* Sn4SeS3Te4 in Cm, +3.6% shear strain between [010] and [100]: rev-vdW-DF2 density of states within about 0.4 eV of the Fermi energy 0.353 states/eV per atom, energy relative to the unstrained structure 1.019 meV per atom, tangential stress 0.322 GPa
* Ni3Mn3Ga2 in Pmmm: DFT-PBEsol (remark: not the ground state) density of states within about 0.2 eV of the Fermi energy 0.854 states/eV per atom, DOS spin polarization near EF -6.08 %, Hill-averaged shear modulus GH 65.42 GPa, aggregate Young's modulus Y (VRH) 172.4 GPa, largest local spin magnetic moment μ_spin 3.048 Bohr magnetons, Hill-averaged Poisson ratio 0.318
* AgHS in Aem2: DSH calculated energy band gap 3.4 eV
* GeSb3 in R-3m, on the lattice of SnSb3: MS2 density of states within about 0.2 eV of the Fermi energy 0.524 states/eV per atom
* ordered Hf0.25Zr0.75N in C2/m, +0.75% uniaxial strain along [100]: DFT-r2SCAN density of states within about 0.2 eV of the Fermi energy 0.307 states/eV per atom, energy relative to the unstrained structure 0.687 meV per atom, uniaxial tensile stress (negative in compression) 2.583 GPa
* TiMoNiCo5 in Pmm2: PET-OMat-S (machine-learned potential) Hill-averaged shear modulus GH 98.75 GPa, aggregate Young's modulus Y (VRH) 252.7 GPa, Hill-averaged Poisson ratio 0.279, vL (polycrystal) 6.048 km/s, isotropic aggregate VS 3.347 km/s, elastic Debye temperature θD 488.9 K
* Cd2SnPbP3Bi in P1: MACE-MPA-0 (machine-learned potential) frequency of the lowest Γ-point optical mode (negative values denote imaginary frequencies) 30.99 cm-1
* AgZrNO in P4/mmm, at 5 GPa: DFT-PBEsol volume 12 Å3/atom